First-principles data

Q: What does r2SCAN+rVV10 give for the reaction B-N + HCl → B-Cl + H-N of one molecule with one B-N bond in trigonally bonded (sp²) a-BN (molecular precursor state for attack at B bonded to 3 N, leaving N bonded to 3 B at 106° and 112° to the target bond, a single 1.44 Å bond selected for low TS energy) (remark: the glass is a bond-switching model)?
A: The separation between the B under attack and the departing N is 1.47 Å, the B···Cl separation of the attacked centre and the guest molecule's Cl is 3.22 Å, the distance between the attacking molecule's chlorine and the transferring hydrogen is 1.34 Å and the N(leaving)–H(transferred) distance is 1.77 Å.